Calculated properties

At the r2SCAN+rVV10 level, monoclinic C₂₂H₁₇P (space group #4) shows an effective electron mass in the b direction of 0.76 m₀.
At the r2SCAN+rVV10 level, monoclinic K₆AtCl₅ (space group #12) shows an effective electron mass in the b direction of 0.42 m₀ and a m_e* perpendicular to that axis of 0.41 m₀.
At the DFT-r2SCAN level, RbUPuO6 (space group C2/m) shows an effective electron mass in the b direction of 16 m₀ and a m_e* at 4° from a of 47 m₀.
According to r2SCAN+rVV10, triclinic Rb₂AsCl₃F₂ (space group #2) has an electron effective mass at 10° from the normal to the bc plane of 0.81 m₀ and an electron effective mass m_e* (2° off the b-axis) of 0.87 m₀.
According to r2SCAN+U+rVV10, trigonal CdFe₂I₂Br₆ (space group #147) has an effective mass of electrons in the (001) plane of 22 m₀ and a m_e* along c of 35 m₀.
According to r2SCAN+U+rVV10, tetragonal Rb₂CdCrCl₆ (space group #139) has an effective mass of electrons in the (001) plane of 0.81 m₀ and a m_e* along c of 0.42 m₀.
At the r2SCAN+rVV10 level, tetragonal K₂InCl₄F (space group #123) shows an effective mass of electrons in the (001) plane of 0.51 m₀ and a m_e* along c of 0.69 m₀.
According to DFT-r2SCAN, rhombohedral Cs₄CaZn₃F₁₂ (space group #166) has an effective mass of electrons in the (001) plane of 0.52 m₀ and a m_e* along c of 0.47 m₀.